DFT results

r2SCAN+rVV10 predicts that the reaction O-H* + B(OMe)3 → O-B(OMe)2* + MeOH (first ligand exchange) on (101) face of α-cristobalite (SiO₂) bearing 4.9 single silanols (≡Si–OH) per square nanometre (calculated in a cell of 1.63 square nanometers) has a TS bond length of the new H-O bond of 1.15 angstrom, a TS bond length of the new B-O bond of 1.60 angstrom, a saddle-point distance R(O···H) of the bond broken in the reaction of 1.26 angstrom, a saddle-point distance R(B···O) of the bond broken in the reaction of 1.53 angstrom and a lower bound on the magnitude of the TS imaginary frequency of 897 cm⁻¹. r2SCAN+rVV10 predicts that the reaction O-Sn(OMe)3* + H2O → O-Sn(OH)(OMe)2* + MeOH (co-reactant's ligand exchange; following O-H* + Sn(OMe)4 → O-Sn(OMe)3* + MeOH; the grafted Sn is bonded to one O and one OH of the surface) on hydroxylated rutile SnO2(110), with 4.7 terminal OH and 4.7 bridging OH per nm² (calculated in a cell of 1.29 square nanometers) (remark: sensitive to the slab's thickness; the starting surface has a lower form) has a TS bond length of the new H-O bond of 1.22 angstrom, a TS bond length of the new Sn-O bond of 2.15 angstrom, a saddle-point distance R(O···H) of the bond broken in the reaction of 1.21 angstrom, a saddle-point distance R(Sn···O) of the bond broken in the reaction of 2.41 angstrom and a lower bound on the magnitude of the TS imaginary frequency of 587 cm⁻¹. r2SCAN+rVV10 predicts that the reaction OH* + EtOH → OEt* + H2O (surface group's replacement) on hydroxylated monoclinic HfO2(-111), with 2.3 terminal OH and 2.3 bridging OH per nm² (1.31 nm² cell) (remark: the saddle covers only part of the step) has a TS bond length of the new H-O bond of 0.97 angstrom, a TS bond length of the new Hf-O bond of 2.88 angstrom, a saddle-point distance R(O···H) of the bond broken in the reaction of 2.11 angstrom and a saddle-point distance R(Hf···O) of the bond broken in the reaction of 2.22 angstrom.